DFT results

(2×1)-reconstructed Ge(100) carrying one H on every dimer atom and 0.8 adsorbed HF/nm², 1.28 nm² cell by r²SCAN+rVV10 (remark: a rebuilt layer, which a real surface needn't reach) -> mean Bader charge (added H bonded to 1 Ge) -0.32 e, mean H-Ge bond length (added H bonded to 1 Ge) 1.538 Å
formerly bare Cu2O(111) after exchanging 2.4 O per nm² for Cl at 2 Cl per O, 1.24 nm² cell by r²SCAN+rVV10 (remark: a rebuilt layer, which a real surface needn't reach) -> mean Bader charge (added Cl bonded to 2 Cu) -0.52 e, mean Cl-Cu bond length (added Cl bonded to 2 Cu) 2.195 Å
formerly bare NbN(100) after exchanging 5.2 N per nm² for Cl at 3 Cl per N, 0.78 nm² cell by r²SCAN+rVV10 (remark: a rebuilt layer, which a real surface needn't reach; the slab may be too thin) -> mean Bader charge (added Cl bonded to 2 Nb) -0.59 e, mean Cl-Nb bond length (added Cl bonded to 2 Nb) 2.462 Å
hydroxylated monoclinic ZrO2(001), with 7.5 bridging OH per nm², after adsorbing 3.7 HCl per nm², 1.07 nm² cell by r²SCAN+rVV10 -> mean Bader charge (added Cl bonded to 1 Zr) -0.72 e, mean Cl-Zr bond length (added Cl bonded to 1 Zr) 2.593 Å
initially unpassivated silver (111) surface with nitrogen adsorbed to an areal density of 3.5 atoms/nm², 0.86 nm² cell by r²SCAN+rVV10 (remark: a rebuilt layer, which a real surface needn't reach) -> mean Bader charge (added N bonded to 4 Ag) -0.92 e, mean N-Ag bond length (added N bonded to 4 Ag) 2.123 Å
a rearranged form of bare β-Si3N4(0001), after adsorbing 2.7 HF per nm², 1.50 nm² cell by r²SCAN+rVV10 (remark: a rebuilt layer, which a real surface needn't reach) -> mean Bader charge (added H bonded to 1 N) 0.42 e, mean H-N bond length (added H bonded to 1 N) 1.011 Å
initially unpassivated palladium (111) surface with bromine adsorbed to an areal density of 7.6 atoms/nm², 0.79 nm² cell by r²SCAN+rVV10 (remark: a rebuilt layer, which a real surface needn't reach; its electronic state is in doubt; r2SCAN+rVV10's magnetism here may be an artefact) -> mean Bader charge (added Br bonded to 3 Pd) -0.27 e, mean Br-Pd bond length (added Br bonded to 3 Pd) 2.611 Å
a rearranged form of bare C54-TiSi2(001), after adsorbing 7.7 Br per nm², 1.57 nm² cell by r²SCAN+rVV10 (remark: a rebuilt layer, which a real surface needn't reach) -> mean Bader charge (added Br bonded to 1 Ti) -0.53 e, mean Br-Ti bond length (added Br bonded to 1 Ti) 2.418 Å